DFT results

PBEsol run on InGa5BAs7 (R3m), +3% uniaxial strain along [0001] finished: lowest ω_opt(Γ) (< 0 if imaginary) = 32.46 cm⁻¹
LDA run on Cd2Ni3Si (R-3m) finished: lowest ω_opt(Γ) (< 0 if imaginary) = 113.5 cm⁻¹
LDA run on Ga3K3SeS2Te3 (P1) finished: calculated band gap = 0.0 eV
LDA run on IrMgP (P-6m2) finished: average DOS within approximately ±0.2 eV of the Fermi level = 0.452 states/eV per atom